Computed values

| Formula | System | Functional | Remark | F 1s binding energy (referenced to the vacuum level of the adsorbate-free surface, calibrated to one measured line) [eV] |
|---|---|---|---|---|
| Si(110), with one H on each top Si atom | F atom (bonded to Si of the surface; one of 3 alike) of reacted ClF3 (split into Cl (on Si) and 3 × F (on Si)), coverage 0.80 per nm² | HSE06 ΔSCF on r²SCAN+rVV10 geometries | other products may be lower | 691.15 |